First-principles data

Within r2SCAN+rVV10, GaNi3Ca2Ge4 in P-4m2 is found to have a N(E) within ~0.4 eV of E_F of 0.422 states/eV per atom. Within HSE, a neutral Zn vacancy (4-fold site) in Ba2PdZn3Ga4 in P-4m2 (30-atom cell) is found to have a N(E) within ~0.4 eV of E_F of 0.418 states/eV per atom. Within vdW-DF3-opt1, Si substituting for As (9-fold site) in YRu6As4 in P-6m2 (1 in 12) is found to have a N(E) within ~0.4 eV of E_F of 0.613 states/eV per atom. Within r²SCAN, a La atom occupying a Ba lattice site in AuMgBa in P-6m2 (1-in-8 replacement) is found to have a N(E) within ~0.4 eV of E_F of 0.747 states/eV per atom.